{"formula": "ordered Ge0.5Si0.5O2", "sg": "#65", "case": "sheared by +3% between the [001] and [010] axes", "xc": "LDA", "energy relative to the unstrained structure [meV/atom]": 3.971, "stress in shear [GPa]": 5.056}